F-43m LiZnP(110) on Ima2 Sr2In2O5(100) / r²SCAN+rVV10 / minimum interfacial distance 1.73 Å
Tb(0001) on top of hexagonal Si$_3$N$_4$(0001), lattice match 2 / r²SCAN+rVV10 / minimum interfacial distance 2.41 Å / interface dipole barrier -1.64 eV
TiSi$_2$(021) [Cmcm] on top of cubic HfO$_2$(110) / r²SCAN+rVV10 / minimum interfacial distance 1.70 Å / interface dipole barrier 2.32 eV
ThSe(100) on top of cubic CdS(110), lattice match 2 / r²SCAN+rVV10 / minimum interfacial distance 2.72 Å / interface dipole barrier -2.14 eV